Simulation summary

According to r²SCAN+rVV10, a surface Ru atom (bonded to 9 Ru, and to C of the adsorbate; 0.1 Å above the adsorbate-free surface's top heavy atom; one of 2 alike) beside intact adsorbed W(CO)6 on clean Ru(0001) (adsorbed at an areal density of 0.99/nm²) (remark: at best metastable, as a reacted form is lower) has a min. Ru-Ru bond distance of 2.68 Å, a maximum Ru–Ru bond length of 2.76 Å and a ruthenium–carbon bond distance to the adsorbate of 2.01 Å.